Li5AgO4 (Fddd)
functional: DFT (r2SCAN)
ε_elec from r2SCAN: 4.03